Simulation summary

Compound & Symmetry & System & Functional & Energy of formation [eV per atom] \\
\hline
rhombohedral gold scandium oxide (AuScO$_2$) & No. 166 & - & DFT-r2SCAN & -2.44 \\
trigonal barium niobium oxide (BaNb$_2$O$_6$) & No. 147 & - & DFT-r2SCAN & -3.11 \\
monoclinic Ti$_6$C$_5$H & No. 12 & nonmagnetic calculation & DFT-r2SCAN & -0.98 \\
orthorhombic KU$_2$Pt$_4$ intermetallic & No. 71 & - & DFT-r2SCAN & -0.63 \\